Simulation summary

Task: estimate the r²SCAN result for GdMn2Ge2 (space group I4/mmm).
Answer: theoretical density 7.46 g/cm³, formation energy with respect to competing phases -74 meV/atom, E_coh 4.22 eV/atom and density of states at the Fermi level 0.51 per eV per atom

Task: estimate the r²SCAN result for UPS (space group P4/nmm).
Answer: theoretical density 8.33 g/cm³, formation energy with respect to competing phases -77 meV/atom, E_coh 5.41 eV/atom and density of states at the Fermi level 0.46 per eV per atom

Q: What does r²SCAN give for Rh3Te (space group I4/mmm)?
A: The theoretical density is 9.40 g/cm³, the E_coh is 4.79 eV/atom and the density of states at the Fermi level is 0.93 per eV per atom.

Task: estimate the r2SCAN+rVV10 result for Bi2O2Se (space group I4/mmm).
Answer: theoretical density 9.58 g/cm³, formation energy with respect to competing phases -70 meV/atom and E_coh 3.81 eV/atom